Simulation summary

* Hf2Ru6B [Fm-3m]: optB86b-vdW density of states within about 0.4 eV of the Fermi level 1.134 states/eV per atom